Computed values

Within PET-OMat-S (machine-learned potential), Al2BGaP4 [No. 160] (in the GaAl2BAs4 lattice) (remark: without LO-TO splitting) is found to have a highest-frequency Γ mode without LO–TO splitting of 645 cm⁻¹.